When HfVSe2Te2 (#164) is calculated with PBEsol+DMFT, the largest local d moment surviving at long times in the paramagnet is 1.512 μB, the maximum short-time (τ = 0) d-shell moment is 2.213 μB and the quasiparticle mass renormalization is 2.381.